Calculations on a sheet of PbMn2Br6 with r2SCAN+rVV10 yield a calculated widest DOS gap near the Fermi level E<sub>F</sub> of 2.994 eV and a calculated HOMO-LUMO energy gap ΔE<sub>HL</sub> of 2.994 eV.